RPBE+D4 predicts that W migration in bulk Ru (remark: the same calculation in r2SCAN missed its lab check) has a relative energy of substitutional W, referenced to the most stable W state there of 0.00 eV and a relative stability of the W_Ru–V_Ru pair (energy above the most stable W state there) of 3.28 eV.
RPBE predicts that W lattice diffusion in face-centred cubic Ir (remark: the same calculation in r2SCAN missed its lab check) has a relative energy of substitutional W, referenced to the most stable W state there of 0.00 eV and a relative stability of the W_Ir–V_Ir pair (energy above the most stable W state there) of 1.50 eV.